Formula, Space group, System, Functional, Remark, Result
trigonal Al2VTi3C2, P3m1, -, TPSS, doubtful: it includes the strain energy of another functional's geometry, formation energy -0.72 eV/atom
tetragonal ZnCoRhTa, I-4m2, -, MACE-MPA-0 (machine-learned potential), -, shear modulus (Hill average) 73.93 GPa; Young's modulus (Hill average) 199.7 GPa; elastic constant C11 275.7 GPa; elastic constant C12 183.3 GPa; elastic constant C13 202.6 GPa; elastic constant C33 281.9 GPa
trigonal Al2InN3, P3m1, +2.25% biaxial strain in the (10-10) plane, DFT (PBEsol), without LO-TO splitting, highest zone-center phonon frequency 783 cm-1
cubic TcRbF6, Fm-3m, -, DFT (r2SCAN), doubtful, mean distance from the Rb site to its 6 nearest neighbours 2.803 Å
tetragonal AlAu6Ta, P4/mmm, -, r2SCAN+D3(BJ), -, volume 17.1 Å³/atom
hexagonal WNb4C2N3, P-6m2, -, DFT (PBEsol), -, theoretical band gap 0.00 eV
TiCr2CN2, P3m1, -, BEEF-vdW, -, volume 8.8 Å³/atom
tetragonal ordered In0.25Ga0.75Y, P4/mmm, -, PET-OMat-S (machine-learned potential), -, lowest optical phonon at the zone centre (negative if imaginary) 62.64 cm⁻¹